According to r2SCAN meta-GGA, Mo₄Zn₂CuRb₃O₁₆ (space group I4̄2d) has a bulk elastic modulus of 30 GPa.